{"formula": "ZnMgTe2", "sg": "Pna21", "xc": "r²SCAN+rVV10", "average second-order on-site IFC of Mg atoms [N/m]": 82, "average second-order on-site IFC of Zn atoms [N/m]": 83, "average second-order on-site IFC of Te atoms [N/m]": 108}
{"formula": "AgPtF6", "sg": "P-1", "xc": "r2SCAN", "average second-order on-site IFC of Ag atoms [N/m]": 152, "average second-order on-site IFC of Pt atoms [N/m]": 839, "average second-order on-site IFC of F atoms [N/m]": 148}
{"formula": "Rh2CrTe4", "sg": "C2/m", "xc": "r2SCAN", "average second-order on-site IFC of Cr atoms [N/m]": 86, "average second-order on-site IFC of Rh atoms [N/m]": 152, "average second-order on-site IFC of Te atoms [N/m]": 123}
{"formula": "V2ScAgO7", "sg": "C2", "xc": "r2SCAN", "average second-order on-site IFC of Ag atoms [N/m]": 53, "average second-order on-site IFC of Sc atoms [N/m]": 212, "average second-order on-site IFC of V atoms [N/m]": 756, "average second-order on-site IFC of O atoms [N/m]": 236}
{"formula": "BaMgS2O8", "sg": "R-3", "xc": "r2SCAN", "average second-order on-site IFC of Ba atoms [N/m]": 79, "average second-order on-site IFC of Mg atoms [N/m]": 148, "average second-order on-site IFC of S atoms [N/m]": 1267, "average second-order on-site IFC of O atoms [N/m]": 371}
{"formula": "Ba2Ta15O32", "sg": "R-3", "xc": "r2SCAN", "average second-order on-site IFC of Ba atoms [N/m]": 50, "average second-order on-site IFC of Ta atoms [N/m]": 441, "average second-order on-site IFC of O atoms [N/m]": 216}
{"formula": "Gd3AlCrS7", "sg": "P1", "xc": "r2SCAN", "average second-order on-site IFC of Gd atoms [N/m]": 114, "average second-order on-site IFC of Al atoms [N/m]": 218, "average second-order on-site IFC of Cr atoms [N/m]": 113, "average second-order on-site IFC of S atoms [N/m]": 121}
{"formula": "cesium ozonide", "sg": "P21/c", "xc": "r2SCAN", "average second-order on-site IFC of Cs atoms [N/m]": 32, "average second-order on-site IFC of O atoms [N/m]": 254}
{"formula": "Ba2SrIrO6", "sg": "C2/m", "xc": "r2SCAN", "average second-order on-site IFC of Ba atoms [N/m]": 75, "average second-order on-site IFC of Sr atoms [N/m]": 172, "average second-order on-site IFC of Ir atoms [N/m]": 728, "average second-order on-site IFC of O atoms [N/m]": 172}
{"formula": "BiSrSbO6", "sg": "P-31c", "xc": "r2SCAN", "average second-order on-site IFC of Sr atoms [N/m]": 92, "average second-order on-site IFC of Bi atoms [N/m]": 497, "average second-order on-site IFC of Sb atoms [N/m]": 560, "average second-order on-site IFC of O atoms [N/m]": 203}
{"formula": "SrCa4S5", "sg": "C2/m", "xc": "r2SCAN", "average second-order on-site IFC of Sr atoms [N/m]": 103, "average second-order on-site IFC of Ca atoms [N/m]": 85, "average second-order on-site IFC of S atoms [N/m]": 90}
{"formula": "YRbS4", "sg": "P4/nbm", "xc": "r2SCAN", "average second-order on-site IFC of Rb atoms [N/m]": 31, "average second-order on-site IFC of Y atoms [N/m]": 137, "average second-order on-site IFC of S atoms [N/m]": 132}